1. Tl2YAcSe4 [P2/m]: r²SCAN + SOC hole-band spin splitting 0.00 meV, VB spin-splitting coefficient α 0.00 eV Å, CB spin splitting 0.00 meV, spin-splitting strength α in the conduction band 0.00 eV Å
2. rhombohedral InTlK2Br6 [R3, rhombohedral]: r²SCAN + SOC hole-band spin splitting 0.00 meV, VB spin-splitting coefficient α 0.09 eV Å, CB spin splitting 0.00 meV, spin-splitting strength α in the conduction band 0.09 eV Å
3. triclinic BaSbSe2F [P-1, triclinic]: r²SCAN + SOC hole-band spin splitting 0.00 meV, VB spin-splitting coefficient α 0.00 eV Å, CB spin splitting 0.00 meV, spin-splitting strength α in the conduction band 0.00 eV Å
4. monoclinic PbCs2I4 [C2/m, monoclinic]: r²SCAN + SOC hole-band spin splitting 0.00 meV, VB spin-splitting coefficient α 0.00 eV Å, CB spin splitting 0.00 meV, spin-splitting strength α in the conduction band 0.00 eV Å
5. ullmannite-type IrSbSe [P213]: r²SCAN + SOC hole-band spin splitting 170 meV, CB spin splitting 72 meV
6. triclinic C19H13Cl2NO2S [P-1, triclinic]: r²SCAN + SOC hole-band spin splitting 0.00 meV, VB spin-splitting coefficient α 0.00 eV Å, CB spin splitting 0.00 meV, spin-splitting strength α in the conduction band 0.00 eV Å
7. cubic InBiFr2I6 [Fm-3m, cubic]: r²SCAN + SOC hole-band spin splitting 0.00 meV, VB spin-splitting coefficient α 0.00 eV Å, CB spin splitting 0.00 meV, spin-splitting strength α in the conduction band 0.00 eV Å
8. Rb2HgF4 [I4/mmm]: r²SCAN + SOC hole-band spin splitting 0.00 meV, VB spin-splitting coefficient α 0.00 eV Å, CB spin splitting 0.00 meV, spin-splitting strength α in the conduction band 0.00 eV Å